First-principles data

According to r²SCAN, an O atom (bonded to 1 Ga and 3 Zn; 3.44 Å from the defect) at an O vacancy (charge 0; the missing O was bonded to 2 In and 1 Zn; nearest metals In at 1.8 Å, In at 1.9 Å, Zn at 2.0 Å, Ga at 3.0 Å and Zn at 3.4 Å) in melt-quenched amorphous InGaZnO4 (quench rate 3 K/ps) (remark: not checked against measurements; a learned potential made the glass; with the core hole its sign may differ) has an initial-state contribution to the O 1s binding energy shift from the average over O atoms in the defect-free film of 0.57 eV and an initial-state contribution to the O 1s binding energy shift, referenced to the same atom with no defect present of -0.14 eV.